Within r2SCAN+rVV10, copper gold tungsten telluride (CuAuWTe4) (I222, #23) (temperature: 300) is found to have a lattice contribution to the thermal conductivity at room temperature, maximized over direction (Boltzmann equation, r2SCAN functional) of 3.36 W/(m K), a direction-averaged phonon thermal conductivity of the isotopically pure crystal at room temperature from the Boltzmann transport equation with r2SCAN of 2.51 W/(m K), a four-phonon contribution to the total scattering rate of heat-carrying phonons at room temperature (BTE, r2SCAN) of 9.8 %, a MFP below which phonons contribute 50% of κ_lat at room temperature (r²SCAN, BTE) of 59.3 nm, a lattice contribution to the thermal conductivity along a at room temperature (Boltzmann transport, r2SCAN functional) of 3.14 W/(m K) and a lattice thermal conductivity along the b axis at room temperature (BTE, r2SCAN) of 3.36 W/(m K). Within r²SCAN, lead bismuth oxide (PbBi6O12) (P-1, #2) is found to have a lattice contribution to the thermal conductivity at room temperature, maximized over direction (Boltzmann equation, r2SCAN functional) of 1.37 W/(m K). Within r2SCAN+rVV10, cesium cadmium tin selenide (Cs2Cd3SnSe6) (C2/c, #15) (temperature: 300) is found to have a lattice contribution to the thermal conductivity at room temperature, maximized over direction (Boltzmann equation, r2SCAN functional) of 0.35 W/(m K), a direction-averaged phonon thermal conductivity of the isotopically pure crystal at room temperature from the Boltzmann transport equation with r2SCAN of 0.31 W/(m K), a four-phonon contribution to the total scattering rate of heat-carrying phonons at room temperature (BTE, r2SCAN) of 31.3 %, a MFP below which phonons contribute 50% of κ_lat at room temperature (r²SCAN, BTE) of 3.0 nm, a lattice contribution to the thermal conductivity along a at room temperature (Boltzmann transport, r2SCAN functional) of 0.35 W/(m K) and a lattice thermal conductivity along the b axis at room temperature (BTE, r2SCAN) of 0.34 W/(m K). Within r2SCAN+rVV10, intermetallic CsMnBi (P4/nmm, #129) (temperature: 300) (remark: without scattering by spins) is found to have a lattice contribution to the thermal conductivity at room temperature, maximized over direction (Boltzmann equation, r2SCAN functional) of 2.90 W/(m K), a direction-averaged phonon thermal conductivity of the isotopically pure crystal at room temperature from the Boltzmann transport equation with r2SCAN of 2.21 W/(m K), a lattice contribution to the thermal conductivity along a at room temperature (Boltzmann transport, r2SCAN functional) of 2.90 W/(m K), a lattice thermal conductivity along the b axis at room temperature (BTE, r2SCAN) of 2.90 W/(m K) and a lattice thermal conductivity along the c axis at room temperature (BTE, r2SCAN) of 0.84 W/(m K).